DFT results

With AK13, we obtain for a S dopant on an O site (SO) (site 3 of 3) in rhombohedral BaMnO3 (space group R3m) (1-in-18 replacement) a M_tot per cell of 5.998 μB and a maximum atom-resolved spin moment of 2.950 μB.

Calculations on a S dopant on a Se site (SSe) in tetragonal Mg2CuGaSe4 (space group I-42m) (1-in-20 replacement) with HISS yield a theoretical widest band gap in the vicinity of the Fermi level of 2.752 eV and a theoretical E_gap (HOMO-LUMO) of 2.752 eV.